LC-ωPBE-D3(BJ)/SMD//B3LYP-D4 run on the aqueous cleavage of the Si-O bond of Si(CH3)2F-OSiH3 (a cluster model of a low-k organosilicate) by water (helped by H3PO4), 3 further explicit waters, etchant at 1 mol/L, associative path (remark: this method missed its lab check; the change with temperature is unreliable) finished: log10 of the Eyring rate per bond in s⁻¹ (80 °C, 1 mol/L of etchant) = -1.5, log10 of the Eyring rate per bond in s⁻¹ (160 °C, 1 mol/L of etchant) = -0.8
ωB97M-V/C-PCM//B3LYP-D4 run on wet-etch step in which HF in water breaks the Si-O bond of the SiO₂ cluster model Si(OH)F₂-OSiH₃, no additional explicit H2O molecules, 1 mol/L etchant, associative route (remark: this method missed its lab check; the change with temperature is unreliable) finished: log10 of the Eyring rate per bond in s⁻¹ (80 °C, 1 mol/L of etchant) = -3.0